transition-state theory on r²SCAN+rVV10 with rev-vdW-DF2's prefactor gives a single In adatom on clean RuAl(110) (remark: this method missed its lab check on barriers; the program warned about an electronic state; the slab's magnetism may be an artefact) a jump rate per path along the easiest diffusion direction at 25 °C of 1.5e+06 s⁻¹, a jump rate per path along the easiest diffusion direction at 100 °C of 2.9e+07 s⁻¹, a jump rate per path along the easiest diffusion direction at 250 °C of 8.4e+08 s⁻¹ and a jump rate per path along the easiest diffusion direction at 400 °C of 5.4e+09 s⁻¹.
HSE06 ΔSCF on r²SCAN+rVV10 geometries gives a C atom (in C9H21O3Ti; bonded to H, O and 2 C; C-O 1.42 Å, C-C 1.52 Å) of the adsorbed product of the step Ti(OiPr)4 → Ti(OiPr)3* + OiPr* on bare wurtzite ZnO(10-10) (coverage 0.75 per nm²) (remark: not checked against measurements; the product may have lower forms) a core-level C 1s binding-energy shift (relative to C bonded to H, O and 2 C in gaseous Ti(OiPr)4) of 0.68 eV.
harmonic transition-state theory on r²SCAN+rVV10//rev-vdW-DF2 predicts that the reaction Al(N(CH3)2)(acac)* → Al(acac)* + N(CH3)2* on Al/Cu-terminated θ-CuAl2(101) (acac: acetylacetonate) (remark: the same calculation in rev-vdW-DF2 missed its lab check on barriers) has a log10 of the forward rate constant in s⁻¹ at 200 °C of 5.5, a log10 of the forward rate constant in s⁻¹ at 300 °C of 7.2, a log10 of the forward rate constant in s⁻¹ at 400 °C of 8.4 and a 300 °C reverse rate constant per site at unit coverages, log10(k/s⁻¹) of 10.6.
r2SCAN gives Al-on-Si substitution at the coincidence heterointerface of Pnma NiSi(010) and WC-prototype TaN(0001) with Ta termination (substituting on the most open Si site, one solute atom per 1.42 nm², matched at 5:19 surface cells, rotated by 7.4°, TaN strained by 3.5% and -3%) (remark: not checked against measurements; an idealized interface, with no sites tried inside the TaN) a ΔE_seg from a substitutional site in bulk NiSi (negative = attractive) of -0.16 eV.
r²SCAN ΔSCF on r²SCAN+rVV10 geometries gives a Hf atom (bonded to 4 Cl, and to 2 N of the surface) of intact adsorbed HfCl4 on amorphous Si₂N₂O terminated with 1.7 NH₂, 3.4 OH and 3.4 NH per nm² (at a coverage of 0.85/nm²) (remark: its lab check passed, but had no case like this; one small patch, and a learned potential made the glass; the surface is metastable, as it has a lower form; its calibration, in a metal, may not carry over; less sure for a transition metal in a compound) a BE(Hf 4f7/2) relative to E_vac of the surface prior to adsorption (single-line experimental calibration) of 22.26 eV.
r2SCAN gives diffusion of the interstitial B along the Σ5 (210)[001] symmetric tilt grain boundary in CsCl-type NiAl (remark: not checked against measurements) a [001] migration barrier of 1.59 eV, a [12̄0] migration barrier of 2.35 eV, a lowest-direction migration energy relative to bulk of 1.33 eV and a migration barrier in the easiest direction minus the bulk's, plus the segregation energy of -1.94 eV.
LAK on r²SCAN geometries predicts that an O atom (bonded to 1 In, 1 Ga and 2 Zn; 3.32 Å from the defect) at an O vacancy holding two H (charge +2; as one H on metal and a hydroxyl; the missing O was bonded to 2 In and 1 Zn; nearest metals In at 1.8 Å, Zn at 2.5 Å, Zn at 2.7 Å, In at 2.8 Å and Zn at 3.2 Å) in a-In–Ga–Zn–O with cation ratio In:Ga:Zn = 2:1:2 (remark: such values missed their lab check; a learned potential made the glass; the structure isn't a minimum in HSE06; includes a lasting rearrangement of the glass) has a ¹⁷O NMR quadrupolar coupling parameter C_Q of 1.65 MHz.
RPBE//r²SCAN+rVV10 gives fluorinated MgO(111), with 13.1 bridging F per nm², after adsorbing 2.2 HF per nm² (0.92 nm² cell) a change in the vacuum level from the unmodified surface, with potentials aligned deep in the slab of 0.57 eV.
r2SCAN predicts that a carbon antisite on the silicon site adjacent to substitutional nitrogen on the carbon site in 4H-SiC (4H polytype, charge 0, Cs symmetry, local vibrational mode: the 2nd highest of 3, mostly of atoms other than the defect's C and N, in a phonon gap) (remark: its lab check passed, but had no case like this) has a ¹²C→¹³C isotope shift of the harmonic frequency for one C atom 1.57 Å from the defect's C of -11.5 cm^-1.
r²SCAN+rVV10 gives the short-circuited Pt/o-Hf₀.₅Zr₀.₅O₂/Pt heterostructure (polar Pca2_1 phase, all layers (111)-oriented) (6 cation planes thick, ordered alloy, fcc Pt strained to fit the film, abrupt single-domain model, polarization counted from cubic fluorite, with Si in place of all the outermost cations at its top interface, polarized toward the top interface, planes counted from the interface that the polarization points away from) (remark: not checked against measurements; an electrode reconstructed) an average Bader charge of the cations in cation plane 1 of 2.62 e, an average Bader charge of the cations in cation plane 2 of 2.67 e, an average Bader charge of the cations in cation plane 3 of 2.67 e, an average Bader charge of the cations in cation plane 4 of 2.67 e, an average Bader charge of the cations in cation plane 5 of 2.66 e and an average Bader charge of the cations in cation plane 6 of 3.08 e.
rev-vdW-DF2 on r²SCAN+rVV10 geometries gives the reaction Hf-O + H2 → Hf-H + H-O of one molecule with one Hf-O bond in amorphous HfAl2O5 (at one 2.11 Å bond picked as typical, with the attacked Hf bonded to 8 O, and the leaving O to 2 Al and 1 Hf at angles of 106° and 113° to the bond) (remark: not checked against measurements; a learned potential made the glass; other bonds change too; the search is unsure in glasses with a metal) a relative energy ΔE of the reactant complex (free gas + empty glass = 0) of 1.63 eV.
optB88-vdW//rev-vdW-DF2 gives the reaction Ru(dmbd)(CO)3* → Ru(CO)3* + dmbd* on Ru(10-15) precovered with 5.9 CO per nm² (1.69 nm² cell, dmbd: 2,3-dimethylbutadiene) (remark: the same calculation in rev-vdW-DF2 missed its lab check on clean surfaces' barriers; any barrier to entering the layer is left out; no saddle was found on the path) a maximum energy along the proposed reaction path, relative to the gas-phase reactant of -3.21 eV.
r2SCAN predicts that an O atom (bonded to 3 Ga; 1.99 Å from the defect) at interstitial H (charge +1; as a hydroxyl; nearest metals Ga at 2.4 Å, Ga at 2.4 Å, Ga at 2.8 Å, Zn at 3.0 Å and Ga at 3.1 Å) in amorphous In-Ga-Zn oxide (In:Ga:Zn = 1:4:1) (remark: such values missed their lab check; a learned potential made the glass) has a ¹⁷O NMR quadrupolar coupling parameter C_Q of 3.61 MHz and an electric field gradient asymmetry parameter of 0.54.
HSE06 predicts that a native tellurium interstitial in zinc-blende CdTe (total magnetic moment 1 μB for q = +1 and 0 μB for q = 0) (remark: from an extrapolated curve; such barriers missed their lab check, and real ones can be far lower) has a classical hole trapping barrier from configuration-coordinate potential energy curves, defect charge 0 before capture of 0.01 eV.
RPBE on r²SCAN geometries gives dissolved Y in WSi2 (space group I4/mmm) (rich limits set by the pure elements or spontaneous vacancies, ignoring other compounds) (remark: the same calculation in r2SCAN missed its lab check; may not be converged with the cell's size; this route is in doubt) an activation energy for W-vacancy-mediated diffusion at equilibrium under W-rich conditions, referenced to the most stable site of 8.32 eV and a Si-rich equilibrium activation enthalpy of diffusion via V_W, with its most stable site as the zero of energy of 7.41 eV.
TASK on r²SCAN geometries predicts that bulk GaN (P63mc) in which bismuth occupies 6.25% of the nitrogen positions (impurity density 2.7×10²¹ cm⁻³) (periodic dopants in the neutral charge state, lattice vectors of the r2SCAN-relaxed undoped host, spin-orbit effects omitted) (remark: not checked against measurements) has an energy shift upon doping of the lowest component of the split valence band maximum of -0.702 eV, a spectral weight carried by the lowest component of the split valence band maximum of 9 %, an energy shift upon doping of the second-lowest component of the split valence band maximum of -0.198 eV, a spectral weight carried by the second-lowest component of the split valence band maximum of 63 %, a doping-induced shift of the third-lowest split valence band edge level of 2.662 eV and a spectral weight of the third-lowest level into which the valence band edge splits of 15 %.
G0W0@ωB97X-D3(BJ)//ωB97X-D3(BJ) predicts that gaseous RuCp(dmpd) (name: (cyclopentadienyl)(2,4-dimethylpentadienyl)ruthenium) (remark: not checked against measurements) has an IE of occupied level 19, numbered from the top with degenerate levels merged of 16.9 eV, an IE of occupied level 20, numbered from the top with degenerate levels merged of 17.5 eV, an IE of occupied level 21, numbered from the top with degenerate levels merged of 17.9 eV, an IE of occupied level 22, numbered from the top with degenerate levels merged of 18.5 eV, an IE of occupied level 23, numbered from the top with degenerate levels merged of 21.6 eV and an IE of occupied level 24, numbered from the top with degenerate levels merged of 22.3 eV.
r²SCAN on r²SCAN+rVV10 geometries gives Nb-doped HfS₂ (P3̅m1), 2.08% Nb_Hf, 3.1×10²⁰ cm⁻³ (bulk layered crystal, periodic array of neutral dopants, at the undoped r2SCAN+rVV10 lattice, site symmetry 2/m, no spin-orbit coupling) (remark: not checked against measurements; another form is close in energy, and other methods may prefer it) a computed mean E − E_VBM of the second-lowest majority-spin Nb d level in the gap of 1.25 eV, a computed bottom of the second-lowest majority-spin Nb d level in the gap (above the valence band edge) of 1.11 eV, a computed top of the second-lowest majority-spin Nb d level in the gap (above the valence band edge) of 1.32 eV, a percentage occupation of the second-lowest majority-spin Nb d-derived level in the band gap of 0.0 % and a share on Nb of the second-lowest majority-spin Nb d level in the gap of 54 %.
HSE06 ΔSCF on r²SCAN+rVV10 geometries predicts that a C atom (in C4H12NSi; bonded to 3 H and C; one of 2 alike) of the adsorbed product of the step O-H* + SiH2(NEt2)2 → O-SiH2(NEt2)* + HNEt2 on hydroxylated (001) surface of anatase TiO₂ with 4.7 terminal OH groups per nm² (at a coverage of 0.78/nm²) (remark: not checked against measurements; the real surface's full reconstruction is left out; the product may have lower forms) has a core-level C 1s binding-energy shift relative to C bonded to 3 H and C in gaseous SiH2(NEt2)2 of -0.36 eV.
optB88-vdW//rev-vdW-DF2 predicts that the reaction Ir(CH2CHCHCH2)(Cp)* → Ir(CH2CHCHCH2)* + (Cp)* on Ir(111) precovered with 5.6 NH per nm² (1.61 nm² cell) (remark: the same calculation in rev-vdW-DF2 missed its lab check on clean surfaces' barriers; the layer rearranges into a lower form than its reference; the layer has a lower arrangement that the search missed; counts from the reactant's rearranged layer; the top may be too high, as its layer is in a higher form than the reactant's; the search may have missed a lower arrangement of the layer; DFT didn't follow the whole path) has an activation energy from the adsorbed reactant of 2.27 eV.
PBEsol on HSE06 geometries predicts that substitutional chromium on the hafnium site in ZrHfO₄ (space group #7) (polar orthorhombic phase, Hf and Zr in alternate (001) planes, charge -2, spin 2, about C1 symmetry, nucleus: Zr with 7 O at 2.05 to 2.24 Å, 3.39 Å from the atom with the most spin) has a spin-up minus spin-down electron count in the atom's Voronoi cell of 0.009 electrons.
ωB97M-V/SMD//B3LYP-D4 with no outer waters predicts that aqueous [Ce(C10H12N2O8)(OH)]²⁻ (roughly pentagonal bipyramidal, doublet, ligand bound by 2 amine N and 4 carboxyl O; ligand, in any protonation state: ethylenediaminetetraacetate) has a minimum WBI of the Ce–O bonds to the ligand's carboxyl donor atoms of 0.38, a highest WBI among the bonds from Ce to the ligand's carboxyl O atoms of 0.40, a minimum WBI(Ce–N_amine) of 0.22, a max WBI(Ce–N_amine) to the ligand of 0.23 and a Ce–OH Wiberg bond index of 0.77.
RPBE//rev-vdW-DF2 gives MoOCl₄* dissociation into MoOCl₃* and Cl* on Si-terminated Mo₃Si(110) with 14.8 preadsorbed O atoms per nm² (periodic surface cell of 1.35 square nanometres) (remark: the layer has a lower arrangement that the search missed; the surface itself rearranges; the layer rearranges into a higher form than its reference, and a lower one may exist; it binds differently on the clean surface) a ΔEa,app (covered − clean), with gas-phase reference states of 3.53 eV.
HSE06 gives substitutional manganese on the gallium site adjacent to the lithium interstitial in α-GaN (charge +1, spin 2, about C1 symmetry, nucleus: Ga with 4 N at 1.89 to 2.01 Å and 1 Li at 2.33 Å, 3.4 Å from the atom with the most spin) (remark: the isotropic part lacks core polarization) a ⁶⁹Ga A-tensor eigenvalue of least magnitude of 16.2 MHz, a gallium-69 hyperfine parameter along the principal axis of second-strongest coupling of 16.6 MHz and a largest-magnitude principal value of the ⁶⁹Ga hyperfine tensor of 19.3 MHz.